{"compound": "VTi4N4", "space_group": "I4/m", "system": "(0 0 1) face, thickness t = 4.2 Å", "method": "LDA", "remark": "doubtful: it includes the strain energy of another functional's geometry", "surface energy γ [J m⁻²]": 1.99}
{"compound": "ordered SrPd2P0.5Sb1.5", "space_group": "P-4m2", "system": "sulfur dopant on a phosphorus site (S(P)), site fraction 1/4", "method": "PBEsol", "substitution energy [eV]": -0.31}
{"compound": "FeTlBr3", "space_group": "Pnma", "system": "(0 0 1) face, thickness t = 7.5 Å", "method": "r2SCAN+rVV10", "EA [eV]": 3.82}
{"compound": "ordered Sn0.5Ge0.5Se2", "space_group": "P1", "method": "PET-OMat-S+D3(BJ) (machine-learned potential)", "average volume per atom [Å3/atom]": 31.5}